Simulation summary

* zirconium disilicide (ZrSi₂) [No. 63], Y diffusion via vacancies, on Zr's site, paired with a vacancy of Zr, axes c < a < b: optB86b-vdW on r²SCAN geometries (remark: not checked against measurements; activation energies built on it missed their lab check) migration energy in the (010) plane 5.15 eV, E_m (3D), upper bound 5.65 eV, maximum saddle-point energy of the dopant-moving jumps, with the lowest dopant–vacancy pair as zero 5.15 eV
* Ti on Ga's site with added H near the interface of amorphous Al2O3 on β-Ga2O3(-201), 2.3 Å into the β-Ga2O3 from interface 1: HSE (remark: one site in one model; its depth differs with its charge; not checked against measurements) hydrogen binding energy (positive when bound, relative to the free atom) for a charge-conserving reaction at q = +1 1.89 eV, hydrogen binding energy (positive when bound, relative to the free atom) for a charge-conserving reaction at q = 0 0.61 eV, binding energy (positive if bound) relative to a free H atom (Fermi level at the VBM of β-Ga2O3) 5.25 eV, binding energy (positive if bound) relative to a free H atom (Fermi level at mid-gap of β-Ga2O3) 3.15 eV, binding energy (positive if bound) relative to a free H atom (Fermi level at the CBM of β-Ga2O3) 1.24 eV
* hafnium oxide (HfO₂) [No. 29], Co in an interstitial position: r²SCAN with HSE06 band edges (remark: a lower state may be missing; less sure for a partly filled d or f shell; the host's gap may be too narrow) (-1/-3) charge transition level above the VBM 5.20 eV, (-1/-3) charge transition level below the CBM 0.89 eV
* luzonite AlGa₃As₄, substitutional Ru on the Al site, an ordered alloy, with the pure elements as reservoirs: rev-vdW-DF2 with HSE06 band edges (remark: not checked against measurements) ΔH_f (E_F = E_VBM + E_g/2) 2.62 eV, preferred defect charge q with the electron chemical potential at mid-gap 1 e